Calculated properties

Task: estimate the DFT (r2SCAN) result for K4Er3InO8 (R-3m).
Answer: distance to the next valence band 0.00 eV

Q: What does r2SCAN+rVV10 give for TiV2Se4S2 (P3m1)?
A: The plasma frequency is 0.45 eV, the rms Fermi velocity is 1.07 ×10⁵ m/s, the resistivity times mean free path is 294 ×10⁻¹⁶ Ω m², the lowest plasma frequency is 0.09 eV, the highest plasma frequency is 0.55 eV and the resistivity times mean free path along best axis is 200 ×10⁻¹⁶ Ω m².

Q: What does r2SCAN+rVV10 give for Rb2BeGeBr6 (R3)?
A: The energy above hull is 49 meV/atom, the cohesive energy is 3.16 eV/atom and the density is 3.63 g/cm³.

Task: estimate the DFT (r2SCAN) result for K3MnZr2S6 (C2/m).
Answer: formation energy -1.63 eV/atom

Task: estimate the DFT (r2SCAN) result for Sc2Rh4Ir2C (I4/mmm).
Answer: states at the Fermi level 0.48 per eV per atom

Q: What does r2SCAN+rVV10 give for La6CP2Se3 (C2/m)?
A: The unscreened plasma energy of free electrons is 3.31 eV, the least unscreened plasma energy over polarisations is 3.05 eV, the lowest plasmon is 1.22 eV, the width of clear window above plasmon is 0.00 eV, the sunlight absorbed by an opaque piece is 69 % and the daylight through a 10 nm film is 65 %.

Task: estimate the DFT (r2SCAN) result for BaMgPd2 (Pmmn).
Answer: electrons per atom (filled shells, Ba 5p) 6.0, band centre from the Fermi level (filled shells, Ba 5p) -13.70 eV, electrons per atom (filled shells, Pd 4d) 9.7 and band centre from the Fermi level (filled shells, Pd 4d) -2.58 eV

Task: estimate the hybrid DFT (HSE06) result for KMnSn3O8 (Cm).
Answer: theoretical band gap 1.53 eV

Task: estimate the DFT (r2SCAN) result for AlW4S8 (F-43m).
Answer: absorption of a small sphere in water (400 to 700 nm) 5.6 μm²/μm³ and absorption of a small sphere in water (700 to 1350 nm) 0.63 μm²/μm³

Q: What does DFT (r2SCAN) give for Y8CoCu2 (C2/m)?
A: The nearest neighbours (Y–Cu) is 2.74 Å and the nearest neighbours (Y–Co) is 2.91 Å.

Q: What does DFT (r2SCAN) give for LaMnSi2 (Pnma)?
A: The resistivity times mean free path along worst axis is 55.4 ×10⁻¹⁶ Ω m².

Task: estimate the r2SCAN+U result for FrBa2Ni2F9 (R3m).
Answer: electron density of states mass 12 m_e, effective density of conduction states at 300 K 1e+21 per cm³, distance to the next conduction band of its spin 0.04 eV, distance to the conduction bottom of the other spin 0.06 eV, hole mass 5.2 m_e and hole density of states mass 4.9 m_e